First-principles data

Ge(110), with one H on each top Ge atom, after adsorbing 8.8 H per nm², 1.36 nm² cell by r²SCAN+rVV10 (remark: a rebuilt layer, which a real surface needn't reach; from a provisional projection) => arithmetic mean of the H-Ge ICOHP over added H atoms bonded to 1 Ge -6.04 eV, mean ICOBI per H–Ge bond, added H with 1 Ge neighbours 0.94